Computed values

r2SCAN+rVV10 predicts that DyScSb2 (No. 166) (remark: 4f moments left out) has a net moment of 0.00 μB per atom. r2SCAN meta-GGA gives Sc3MgC (Pm-3m) (remark: the magnetic order is undecided) a net moment of 0.19 μB per atom. HSE06 hybrid DFT predicts that bixbyite Tm2O3 (remark: 4f moments left out) has a net moment of 0.00 μB per atom. r2SCAN meta-GGA gives BiIn2S4 (No. 126) a net moment of 0.00 μB per atom. r2SCAN+rVV10 gives Rb11Ag3O5 (No. 12) a net moment of 0.00 μB per atom. HSEsol predicts that SiAs12O20 (I-4) has a net moment of 0.00 μB per atom. vdW-DF3-opt2 predicts that CaNd2Te8Se2 (No. 115) (remark: 4f moments left out) has a net moment of 0.00 μB per atom. r2SCAN meta-GGA gives K4BeP2 (No. 166) a net moment of 0.00 μB per atom. r2SCAN meta-GGA gives SmRh3O6 (No. 12) (remark: 4f moments left out) a net moment of 0.00 μB per atom. r2SCAN meta-GGA gives Ag4SbAsS6 (No. 8) a net moment of 0.00 μB per atom. r2SCAN+rVV10 predicts that Mg2In4Se3S5 (Cm) has a net moment of 0.00 μB per atom. HSE06 hybrid DFT predicts that CaTa3ON5 (No. 1) has a net moment of 0.00 μB per atom. optB86b-vdW gives Y2Te3 (No. 131) a net moment of 0.00 μB per atom. r2SCAN+rVV10 gives Tl2SmCl5 (No. 62) (remark: 4f moments left out) a net moment of 0.00 μB per atom. r2SCAN meta-GGA gives Ni3TeO6 (Ia-3) a net moment of 0.00 μB per atom. r2SCAN+rVV10 gives CdIn (No. 123) a net moment of 0.00 μB per atom.